First-principles data

W4InAlCu2O16 [No. 5] by LDA+U (remark: doubtful: it includes the strain energy of another functional's geometry) -> ΔH_mix relative to CuInW2O8 (C2/c) and CuAlW2O8 (C2/c) 18.73 meV/atom